Computed values

Compound	Space group	Functional	m_h* along a [m₀]	c-axis hole mass m_h,c [m₀]
orthorhombic Ga₅As₃Se₃	Pmm2, No. 25	r²SCAN+rVV10	0.33	2.2